DFT results

Within HSE06 on r2SCAN geometries, an In atom (with a share of the trapped electrons; neighbours O at 2.14, 2.16 and 2.22 Å; nearest metal In at 2.72 Å; 3.39 Å from the defect) at interstitial H (charge -1; as a hydroxyl; nearest metals Zn at 2.5 Å, Zn at 2.6 Å, Ga at 2.7 Å, In at 2.8 Å and Ga at 3.0 Å) in amorphous indium gallium zinc oxide with an atomic ratio of In:Ga:Zn = 2:1:1 (remark: such values missed their lab check, which had only other elements; a learned potential made the glass; the structure isn't a minimum in HSE06; metals trap two of the electrons, and in HSE06 such forms are almost never as stable as charge +1; includes a lasting rearrangement of the glass) is found to have a quadrupole coupling C_Q of ¹¹⁵In of -338 MHz and a field-gradient asymmetry η of 0.54.

Within ωB97M-V/C-PCM//B3LYP-D4, F⁻-induced scission of the Ge-H bond of Ge(GeH3)(OH)2-H (a Ge model cluster) in water (plus 3 explicit H2O, etchant conc. 1 M, proceeding associatively on a path other than the lowest found) (remark: this method missed its lab check; ωB97M-V's barriers for Ge and SiGe are far above those from measured etch rates) is found to have a Gibbs energy barrier at 25 °C (largest rise from the reactants or any minimum reached first) of 132.9 kJ/mol.